Calculated properties

When an In atom (bonded to 6 O; to 5 O without the defect; 2.77 Å from the defect) at interstitial H (charge +1; as a hydroxyl; nearest metals In at 2.7 Å, In at 2.8 Å, In at 3.0 Å, Ga at 3.2 Å and Ga at 3.3 Å) in InGaZnO4 in a low-density amorphous state at 5.53 g/cm³ is calculated with LAK on r2SCAN geometries (remark: such values missed their lab check, which had only other elements; a learned potential made the glass; includes a lasting rearrangement of the glass), the quadrupole coupling C_Q of ¹¹⁵In is -194 MHz.
When an In atom (bonded to 6 O at 2.11 to 2.38 Å) in amorphous In-Ga oxide (In:Ga = 2:1) (defect-free, quenched sample 7) is calculated with DFT-r2SCAN (remark: such values missed their lab check, which had only other elements; a learned potential made the glass), the quadrupole coupling C_Q of ¹¹⁵In is 276 MHz and the field-gradient asymmetry η is 0.20.